## clean (110) surface of tungsten, reaction HfCl4 → HfCl3* + Cl* at a full inhibitor layer of pyridine (bound by pyridine → C5H4N* + ½ H2; 4.7 per nm²), less one molecule per cell,, 1.48 nm² cell
r2SCAN+rVV10 results
remark: the inhibitors move aside, over an unknown barrier
Bader partial charge on the reacting W atom in the transition-state structure: 0.24 e
Bader partial charge on the reacting Hf atom in the transition-state structure: 1.99 e
Bader partial charge on the reacting Cl atom in the transition-state structure: -0.65 e